Simulation summary

We ran DFT-HSE06 on rhombohedral ordered Mg$_{0.8}$Hg$_{0.2}$O (R-3m) and found that its computed minimum direct band gap is 3.18 eV.

We ran DFT-HSE06 on orthorhombic SrMgHF$_3$ (Cmc2$_1$) and found that its computed minimum direct band gap is 7.08 eV, its crystal density is 3.55 g/cm3 and its energy relative to the most stable decomposition products is 34 meV/atom.

When triclinic PbHB$_2$O$_4$F (P1) is calculated with DFT-HSE06, the computed minimum direct band gap is 6.15 eV.

When tetragonal BaCdAsF (P4/nmm) is calculated with r2SCAN+rVV10, the computed minimum direct band gap is 1.29 eV.

When rhombohedral ordered CsSn$_{0.5}$Ge$_{0.5}$Cl$_3$ (R3m) is calculated with DFT-HSE06, the computed minimum direct band gap is 2.10 eV.

We ran DFT-HSE06 on monoclinic ZrO(SO$_4$) (C2/c) and found that its computed minimum direct band gap is 5.17 eV.

When monoclinic Rb$_4$Hg$_3$Sn$_3$F$_{18}$ (C2/m) is calculated with DFT-HSE06, the computed minimum direct band gap is 3.56 eV.

We ran DFT-HSE06 on stannite Cu2MnSnSe4 (I-42m) and found that its computed minimum direct band gap is 0.86 eV. When Cu2MnSnSe4 (kesterite, I-4) is measured, the band gap is 0.88 eV (direct).

When triclinic Rb$_2$CdCr$_2$O$_8$·2H$_2$O (P-1) is calculated with DFT-HSE06, the computed minimum direct band gap is 4.19 eV.

When rhombohedral BiInTeSe$_2$ (R3m) is calculated with DFT-HSE06, the computed minimum direct band gap is 1.54 eV.

We ran DFT-HSE06 on CuAlTe2 (I-42d) and found that its computed minimum direct band gap is 2.22 eV, its crystal density is 5.19 g/cm3 and its energy relative to the most stable decomposition products is -72 meV/atom. Experiment gives it a band gap of 2.06 eV and a density of 5.5 g/cm³ (chalcopyrite).

When hexagonal ordered K$_{1.5}$NaLi$_{0.5}$Sb (P6$_3$/mmc) is calculated with r2SCAN+rVV10, the computed minimum direct band gap is 0.83 eV.

When cubic Sr$_2$YPaO$_6$ (Fm-3m) is calculated with DFT-HSE06, the computed minimum direct band gap is 5.04 eV.

We ran DFT-HSE06 on monoclinic AlICl$_6$ (C2) and found that its computed minimum direct band gap is 3.52 eV.

When rhombohedral Li$_2$Sn$_2$Te$_3$ (R-3m) is calculated with DFT-HSE06, the computed minimum direct band gap is 0.99 eV.

We ran DFT-HSE06 on tetragonal TlHgF (P4mm) and found that its computed minimum direct band gap is 1.97 eV.

When triclinic Rb$_2$AtI$_6$Br (P1) is calculated with DFT-HSE06, the computed minimum direct band gap is 2.36 eV.

When chalcopyrite CaGeN$_2$ is calculated with DFT-HSE06, the computed minimum direct band gap is 4.06 eV.

When alpha-NaOH (Cmcm) is calculated with HSE06+D3, the computed minimum direct band gap is 5.07 eV, the crystal density is 2.24 g/cm3 and the energy relative to the most stable decomposition products is 16 meV/atom. In the lab, it shows a density of 2.03 g/cm³.

When Rb2LiAlH6 (Fm-3m) is calculated with DFT-HSE06, the computed minimum direct band gap is 3.81 eV.

When rhombohedral Ir$_2$S$_3$ (R-3c) is calculated with DFT-HSE06, the computed minimum direct band gap is 2.18 eV.

We ran DFT-HSE06 on monoclinic BPO$_3$F$_2$ (Cc) and found that its computed minimum direct band gap is 9.00 eV.

When tetragonal NaPbOCl (P4/nmm) is calculated with DFT-HSE06, the computed minimum direct band gap is 3.42 eV.

When monoclinic AuOCl (P2$_1$/c) is calculated with DFT-HSE06, the computed minimum direct band gap is 1.67 eV.